Calculations on trigonal VTi₂S₄Se₂ in No. 156 (under biaxial strain of -3% in the (0001) plane) with PBE+D3(BJ) (remark: doubtful) yield a total energy per atom referenced to zero strain of 13.08 meV/atom.
Calculations on cubic manganese platinum phosphide MnPtP in No. 216 with PBEsol yield a cell volume per atom of 16.1 Å³/atom.
Calculations on SnSiC2 in P63mc (P3m1 order with 50% unlike pairs) with HSE06 (remark: doubtful: it includes the strain energy of another functional's geometry) yield an E_rel (reference: P3m1 ordering, 25% unlike pairs) of -10.76 meV/atom.
Calculations on GaIn2N3 in Cmcm with HSE06 yield a calculated VBM–CBM gap of 1.23 eV.
Calculations on monoclinic lithium silver chloride LiAg₃Cl₄ in No. 12 (under biaxial strain of +1.5% in the (001) plane) with HSE06@PBE yield a calculated E_g^dir of 2.876 eV.
Calculations on monoclinic mercury zinc selenide HgZn₅Se₆ in No. 6 (under biaxial strain of -1% in the (001) plane) with r2SCAN yield a cell volume per atom of 23.5 Å³/atom.
With PET-OMat-S (machine-learned potential), we obtain for orthorhombic CaLaAl₈ intermetallic in No. 65 a min. optical phonon freq. at Γ (imag. as negative) of 79.29 cm-1.
Calculations on hexagonal ordered Si₀.₅Ge₀.₅ in No. 187 with GW (G0W0 from PBE) yield a calculated E_g^dir of 1.107 eV.
Calculations on cubic CTiO₄ in No. 216 with AM05 yield a Poisson's ratio ν_H in the Hill approximation of 0.382, a polycrystalline longitudinal sound velocity of 9.406 km s⁻¹, an isotropic aggregate V_S of 4.106 km s⁻¹ and a Debye temperature from elastic constants of 543.7 K.
Calculations on YSc2InN4 in Pmm2 (-2% biaxial strain in the (001) plane) with PBEsol yield a directional harmonic mean hole mass ⟨1/m_h*⟩⁻¹ of 0.473 m_e, a total energy per atom referenced to zero strain of 13.28 meV/atom and a direction-averaged in-plane stress σ_ip (positive for tension) of -8.649 GPa.
With PBE, we obtain for monoclinic titanium tungsten molybdenum silicide Ti₂WMoSi₄ in No. 6 (+3% (001) biaxial strain, out-of-plane dimension fixed) a N(E) within ~0.2 eV of E_F of 0.488 states/eV per atom, a total energy per atom referenced to zero strain of 31.34 meV/atom and a direction-averaged in-plane stress σ_ip (positive for tension) of 11.16 GPa.
Calculations on tetragonal lead hafnium tin oxide Pb₂HfSnO₆ in No. 123 with r2SCAN yield an electron effective mass m* of 0.30 m_e.
Calculations on monoclinic AlB₅N₄P₂ in No. 8 with PBE+D3(BJ) yield a cell volume per atom of 12.2 Å³/atom.
Calculations on 1T-palladium ditelluride with rev-vdW-DF2 yield a min. optical phonon freq. at Γ (imag. as negative) of 71.08 cm-1.
Calculations on monoclinic W₂SiGeO₈ in No. 6 with SevenNet-l3i5+D3(BJ) (machine-learned potential) (remark: doubtful: it relaxed to a cell whose proportions differ from the given one's by over 8%) yield a cell volume per atom of 10.4 Å³/atom.
Calculations on Al2GaPAs2 in Immm (at 2 GPa) with PBE yield a N(E) within ~0.2 eV of E_F of 0.386 states/eV per atom.
Calculations on orthorhombic Cd₃SSe₂ in No. 71 with HSE06 yield a calculated E_g^dir of 0.439 eV.
Calculations on monoclinic Mo₂Ti₂ZrHfN₆ in No. 6 (under biaxial strain of +2% in the (001) plane) with r2SCAN yield a N(E) within ~0.4 eV of E_F of 0.302 states/eV per atom, a total energy per atom referenced to zero strain of 11.64 meV/atom and a direction-averaged in-plane stress σ_ip (positive for tension) of 8.758 GPa.
With PET-MAD-S 1.6 (machine-learned potential), we obtain for WC-type molybdenum phosphide (under biaxial strain of -1.5% in the (0001) plane) a total energy per atom referenced to zero strain of 6.923 meV/atom and a direction-averaged in-plane stress σ_ip (positive for tension) of -5.217 GPa.
With PBE, we obtain for NiAgCu2 in R3m a N(E) within ~0.2 eV of E_F of 0.547 states/eV per atom and an average band velocity magnitude at E_F of 5.306 10⁵ m/s.
When unstrained BiSb (R-3m) is measured, the density is 8.392 g/cm³ (284.15 K, specific gravity of Bi-Sb alloy). Calculations on monoclinic BiSb (bismuth antimonide) in No. 13 (under biaxial strain of +0.5% in the (001) plane) with PBEsol yield a lattice constant a of 4.573 Å, a unit-cell parameter b of 8.913 Å, a c-axis lattice parameter of 7.674 Å, a crystal density of 8.406 g/cc, an average distance from each atom to its closest neighbor of 2.968 Å and a minimum first-shell distance around Sb of 2.930 Å.
With PBEsol, we obtain for monoclinic ordered Sn₀.₅Si₀.₅C₄ in No. 8 a N(E) within ~0.2 eV of E_F of 0.089 states/eV per atom.
With PBEsol, we obtain for rhombohedral MnS (manganese(II) sulfide) in No. 166 a calculated VBM–CBM gap of 0.32 eV.
Calculations on cubic ordered CdSe₀.₇₅S₀.₂₅ in No. 221 (under biaxial strain of +2% in the (001) plane) with WC (remark: doubtful) yield a N(E) within ~0.2 eV of E_F of 0.154 states/eV per atom.